Simulation summary

Compound	Space group	Case	Method	Result
MoW4Nb3	P4/mmm	-	HSE03	density of states within about 0.4 eV of the Fermi level 0.473 states/eV per atom
Sn2AlPt9	P4/mmm	point defect V_Pt^× (site 3 of 4), 24-atom cell	r2SCAN meta-GGA	mean outward shift of the defect site's first shell of neighbours -0.025 Å; largest shift of a host atom 0.047 Å
PbPoMnO6	P312	point defect Pb_i^×, 27-atom cell, from the pure elements	r2SCAN meta-GGA	formation energy -0.40 eV
Zr3IrCoNiAl3	P3	neutral Ir-on-Zr antisite, 27-atom cell, from the pure elements	DFT (PBEsol)	formation energy 1.46 eV
ZnRhRuV (1 1 0) surface	F-43m	4.2 Å film	MACE-MPA-0 (machine-learned potential)	surface energy 1.87 J/m²
NaRb2As	P63/mmc	-	HSE06 hybrid DFT	formation energy -0.37 eV per atom
GaTi4C2S	P-6m2	point defect Zn_Ga, 1 in 4	HSE06 hybrid DFT	substitution energy 0.95 eV
Ni4CaO8	R-3m	point defect P_O (site 2 of 2), 12.5% P	r2SCAN meta-GGA	lattice constant a 5.742 Å; mean distance from the doped site to its 3 nearest neighbours 2.187 Å; change in volume per atom 1.366 %